DFT results

| formula | space group | functional | result |
|---|---|---|---|
| MgTaCoIr | F-43m | DFT (r2SCAN) | interband ε2 (3 eV) 21; interband ε2 (5 eV) 9.7 |
| ZnCaSr2Ba | #123 | DFT (r2SCAN) | interband ε2 (0.5 eV) 56; interband ε2 (0.75 eV) 39; interband ε2 (1 eV) 30; interband ε2 (1.25 eV) 16; interband ε2 (1.5 eV) 11; interband ε2 (2 eV) 6.3 |
| YbAu2 | I4/mmm | DFT (r2SCAN) | interband ε2 (3 eV) 7.3; interband ε2 (5 eV) 7.5 |
| In2AuTe | #166 | r²SCAN+rVV10 | interband ε2 (3 eV) 11; interband ε2 (5 eV) 4.4 |
| La6GeSb2S3 | C2/m | r²SCAN+rVV10 | interband ε2 (0.5 eV) 4.8; interband ε2 (0.75 eV) 2.9; interband ε2 (1 eV) 3.6; interband ε2 (1.25 eV) 5.6; interband ε2 (1.5 eV) 6.9; interband ε2 (2 eV) 6.2 |
| WV | #221 | DFT (r2SCAN) | interband ε2 (3 eV) 20; interband ε2 (5 eV) 26 |
| Ga2ZnSrSi | #44 | DFT (r2SCAN) | interband ε2 (0.5 eV) 54; interband ε2 (0.75 eV) 18; interband ε2 (1 eV) 13; interband ε2 (1.25 eV) 12; interband ε2 (1.5 eV) 16; interband ε2 (2 eV) 24 |
| InNi2Mg8 | #12 | DFT (r2SCAN) | interband ε2 (3 eV) 9.9; interband ε2 (5 eV) 2.1 |
| Ba2Pt2Zn | Immm | DFT (r2SCAN) | interband ε2 (0.5 eV) 32; interband ε2 (0.75 eV) 26; interband ε2 (1 eV) 16; interband ε2 (1.25 eV) 14; interband ε2 (1.5 eV) 12; interband ε2 (2 eV) 12 |
| Mg8LaSb6 | #148 | r²SCAN+rVV10 | interband ε2 (3 eV) 23; interband ε2 (5 eV) 9.2 |
| GaAg2SrGe | #44 | DFT (r2SCAN) | interband ε2 (3 eV) 13; interband ε2 (5 eV) 5.3 |
| Zn2Ag2La | #139 | DFT (r2SCAN) | interband ε2 (3 eV) 4.8; interband ε2 (5 eV) 6.1 |